First-principles data

Q: What does r²SCAN give for a Ga atom (bonded to 5 O; 3.56 Å from the defect) at an O vacancy holding one H (charge +1; as H on metal; the missing O was bonded to 2 In and 2 Zn; nearest metals Zn at 1.7 Å, Zn at 2.0 Å, In at 2.1 Å, In at 3.0 Å and In at 3.5 Å) in a-InGaZnO4 obtained at a quenching rate of 270 K ps⁻¹ (remark: such values missed their lab check; a learned potential made the glass)?
A: The NQCC C_Q for Ga-71 is 22.4 MHz and the asymmetry ηQ of the quadrupole coupling tensor is 0.72.